DFT results

crystal & case & functional & remark & result \\
\hline
otherwise H-terminated Si(001)-(2×1) & reaction C2H2(g) → C2H2* (addition to dangling bonds; one C atom bonds to each site) at the two atoms of one dimer (bare Si and bare Si), 2.36 nm² surface cell & r2SCAN+rVV10 & this method missed its lab check on barriers; no saddle was found; the barrier from the intact adsorbed state is unknown & activation barrier relative to the start of the reaction pathway 0.00 eV \\
a-SiO₂ (4.1 OH/nm²) & etch step (*O)SiCl3 + HF(g) → *OH + SiCl3F(g) (HF breaking the last Si-O back bond; once the site has reacted with 2 HCl), attack on the 1.61 Å bond of the Si with pre-reaction bonds to O (1.61 Å) and Cl (2.01, 2.03, 2.04 Å), in a cell of 1.45 nm² & rev-vdW-DF2//r2SCAN+rVV10 & r2SCAN+rVV10 missed its lab check on barriers; one patch of a glass that a learned potential made; one site of one small amorphous model; the surface is metastable, as it has a lower form & forward barrier from the adsorbed state 1.32 eV; barrier height relative to the separated reactants 0.73 eV; reverse barrier height measured from the adsorbed product state 1.08 eV \\